First-principles data

compound	space group	theory	result
Ti<sub>5</sub>RuRh<sub>4</sub>	P4/mmm	r²SCAN	reflectance (450 nm) 50 %; reflectance (550 nm) 45 %; reflectance (633 nm) 45 %; reflectance (650 nm) 44 %
Fr<sub>2</sub>AgBr<sub>4</sub>	I4/mmm	r²SCAN+rVV10	volume 37.3 Å³/atom
FeNi5Pd6	P2/m	r²SCAN	mean Bader basin volume (Fe) 10.3 Å³; mean Bader basin volume (Ni) 11.0 Å³; mean Bader basin volume (Pd) 15.2 Å³
β-Y<sub>2</sub>Si<sub>2</sub>O<sub>7</sub>	-	r²SCAN	electrons per atom (filled shells, Y 4d) 1.1; band centre from the valence band top (filled shells, Y 4d) -2.67 eV; electrons per atom (filled shells, Si 3p) 0.9; band centre from the valence band top (filled shells, Si 3p) -3.86 eV; electrons per atom (filled shells, O 2p) 5.1; band centre from the valence band top (filled shells, O 2p) -2.17 eV
C<sub>7</sub>H<sub>6</sub>FNO<sub>4</sub>	C2/c	HSE	computed band gap 4.82 eV
La<sub>2</sub>Ga<sub>2</sub>Te	R-3m	r²SCAN+rVV10	mean Bader basin volume (La) 24.1 Å³; mean Bader basin volume (Ga) 24.7 Å³; mean Bader basin volume (Te) 40.9 Å³
C17H16OS	P-1	HSE	computed least direct gap 4.42 eV; computed band gap with spin-orbit coupling 4.42 eV
La<sub>4</sub>CoRu	P2<sub>1</sub>/c	r²SCAN	formation energy -0.13 eV/atom
Pd2Ge3	Pnma	r²SCAN	permittivity at 633 nm (ε1) 0.53; permittivity at 633 nm (ε2) 28
Ba<sub>8</sub>Zr<sub>3</sub>Sb<sub>4</sub>O<sub>24</sub>	I4/mmm	r²SCAN	bulk over shear modulus 1.61; longitudinal sound speed 6.23 km/s; transverse sound speed 3.63 km/s; mean sound speed 4.03 km/s; Debye temperature 490 K; minimum lattice thermal conductivity 1.3 W/(m K)
EuCu<sub>6</sub>P<sub>2</sub>	P4/mmm	r²SCAN	states at the Fermi level per eV per atom of its element (Eu 5d) 0.29; states at the Fermi level per eV per atom of its element (Eu 4f) 0.78; states at the Fermi level per eV per atom of its element (Cu 3d) 0.11; states at the Fermi level per eV per atom of its element (P 3p) 0.34
LaCu<sub>11</sub>Ga	C2/m	r²SCAN	colour CIELAB (L*) 83; colour CIELAB (a*) 5; colour CIELAB (b*) 6; colour CIELAB (C*) 8